Task: estimate the DFT (r2SCAN) result for HfGeCl6 (R3).
Answer: volume per atom 28.7 Å³ per atom

Q: What does r2SCAN+rVV10 give for Bi4NiTe3 (R3m)?
A: The volume per atom is 30.3 Å³ per atom.

Task: estimate the DFT (r2SCAN) result for the cobalt manganese nitride Co₂Mn₇N₉ (No. 12).
Answer: B0 240 GPa

Task: estimate the phonons alone in r2SCAN, at 300 K result for the Hf-Pd-Au compound HfPd₂Au₃ (No. 12).
Answer: r2SCAN electron mean free path at 300 K 8.9 nm

Q: What does r2SCAN+rVV10 give for a (001) slab of Ag₂Hg₂InAsSe₆ (No. 8)?
A: The surface energy σ is 0.36 J/m².

Task: estimate the HSE06 with spin-orbit coupling result for aluminum thiophosphate (No. 112).
Answer: CB-edge spin splitting Δc from HSE06 0.000 meV, bandgap calculated using HSE06 with SOC 3.73 eV, HSE06 spin splitting at the valence band maximum 0.000 meV, linear spin-splitting coefficient at the valence band maximum (HSE06) 0.01 eV Å, HSE06 k-linear spin-splitting coefficient at the CBM 0.00 eV Å and difference between the minimum direct gap and the fundamental gap (HSE06+SOC) 0.38 eV

Q: What does DFT (r2SCAN) give for NaSrLaZn₃O₆ (No. 33)?
A: The volume per atom is 13.3 Å³ per atom.

Q: What does r2SCAN with the gap of G0W0 from r2SCAN, with independent particles give for the calcium bismuth oxide CaBi₂O₄ (No. 2) (gap: G0W0, wavelength: 193, period: 100, width: 30, height: 150)?
A: The film refractive index at 193 nm is 2.34 and the k_film(193 nm) is 1.24.